Within r2SCAN+rVV10, an adsorbed Co monomer on a pseudomorphic Zn double layer on Cu(111) (remark: not checked against measurements; the added element's arrangement is assumed) is found to have an activation energy for adatom hopping along the easiest direction of 0.038 eV.